DFT results

formula & symmetry & functional & computed E$_{g}$^dir [eV] \\
\hline
Bi2ThO4Te & P4/mmm & HSE06 & 1.27 \\
PbZrS3 & Pnma & r2SCAN+rVV10 & 1.23 \\